Computed values

Calculations on a SnNbTi2(001) slab in Cmcm (t_film = 9.4 Å) with MS-B86bl (remark: doubtful: it includes the strain energy of another functional's geometry) yield a surface energy of 1.83 J/m2.
With r²SCAN, we obtain for Ge substituting for Al in HfCu2Al in P63/mmc (1 in 8) a ΔE_sub of 0.29 eV.
With r2SCAN+SOC, we obtain for a GaGe2Bi(110) slab in I-42d (t_film = 6.4 Å) a WF of 4.50 eV.
With HSE06, we obtain for a neutral F vacancy (site 3 of 3) in Cs3YF6 in P-1 (30-atom cell, from the pure elements) a formation energy of 6.43 eV.
With SevenNet-0 (machine-learned potential), we obtain for the (100) surface of SmFeO3 in Pnma (10.6 Å film) a surface energy of 1.04 J/m2.
With r2SCAN+D3(BJ), we obtain for RhSb3S8 in R-3m a lattice parameter a of 7.233 Å, a lattice parameter c of 17.27 Å, a ρ of 4.615 g/cm3, an average nearest-neighbor distance ⟨d_NN⟩ of 2.477 Å and a mean spacing of neighbouring layers of 5.755 Å.
With PBEsol, we obtain for Mn substituting for Fe (site 2 of 4) in Hf3Fe8Sn in Cm (1 in 24) a density of states within about 0.4 eV of the Fermi energy of 0.835 states/eV per atom, a spin polarization around the Fermi energy of 0.45 %, a cell spin magnetic moment of 38.53 μB and a maximum local spin moment of 1.825 μB.
Calculations on an ordered Cd0.4Zn0.6Se(100) slab in I-4m2 (t_film = 6.1 Å) with HSE06 yield a computed E_g (direct) of 2.468 eV.
Calculations on a neutral Ca interstitial in CaGeO3 in C2/c (40 atoms per supercell) with HSE06 yield a computed largest gap near E_F of 3.867 eV and a computed HOMO-LUMO gap of 3.867 eV.
Calculations on Ba2PtNi in R3m with LDA (remark: doubtful: the smearing may have much effect on the result) yield a magnetic moment of 0.00 μB/atom.
With SCAN, we obtain for LaLuB4C4 in P4/m (remark: doubtful: it includes the strain energy of another functional's geometry) a ΔE_f of -0.50 eV atom⁻¹.
With vdW-DF3-opt1, we obtain for the (110) surface of ScZrRuAg in P4mm (6.7 Å film) a density of states within about 0.2 eV of the Fermi energy of 0.738 states/eV per atom.
With LDA, we obtain for an Y2PTe(11-20) slab in P63/mmc (t_film = 6.1 Å) a computed bandgap energy of 0.00 eV.
With TASK, we obtain for a 2D slab of PbAt2 in R-3m (2-layer slab) a directional harmonic mean hole mass ⟨1/m_h*⟩⁻¹ of 1.420 m0.
With AM05, we obtain for the (110) surface of Sc2Pd2Ge in C2/c (9.5 Å film) (remark: doubtful: it includes the strain energy of another functional's geometry) a surface energy of 1.70 J/m2.
Calculations on FeIr4Al3 in P4/mmm with r²SCAN yield a lattice parameter a of 4.246 Å and a lattice parameter c of 5.978 Å.
With MS0, we obtain for a Nb2ZrN(100) slab in P4/nmm (t_film = 4.9 Å) (remark: doubtful: it includes the strain energy of another functional's geometry) a surface energy of 2.34 J/m2.
With PBEsol, we obtain for V substituting for Co in Heusler TiCo2Al in Fm-3m (1 in 16) a ΔE_sub of 1.53 eV.
Calculations on a Ni2Co3Ir(11-20) slab in P3m1 (t_film = 7.7 Å) with HISS yield a density of states within about 0.2 eV of the Fermi energy of 0.173 states/eV per atom and a spin polarization around the Fermi energy of 23.84 %.
With r²SCAN, we obtain for a Cu9Ag(100) slab in Cmmm (t_film = 5.5 Å) (remark: doubtful: the k-mesh, or the interpolation on it, may be too coarse) a WF of 4.53 eV.
Calculations on a substitutional Cu impurity at the Ni site (site 3 of 4) in Ni4PdPtFe6 in P4mm (doped with 12.5% copper) with LDA yield a density of states within about 0.4 eV of the Fermi energy of 0.964 states/eV per atom and a spin polarization around the Fermi energy of -34.39 %.
Calculations on a substitutional I impurity at the Te site in Hf5Te4 in I4/m (substituted fraction x = 1/12) with r2SCAN+D3(BJ)-ATM yield a ΔE_sub of 0.91 eV.
Calculations on ordered MgSe0.8Te0.2 in I-4m2 with rVV10 yield a volume of 28.3 Å3/atom.
Calculations on a (100) film of Pt4Ni5 (about 8 Å thick ({110} on the underlying cubic axes), with Co for the outermost Ni) with optPBE-vdW yield a density of states within about 0.2 eV of the Fermi energy of 1.371 states/eV per atom, a spin polarization around the Fermi energy of -57.89 % and a maximum local spin moment of 1.985 μB.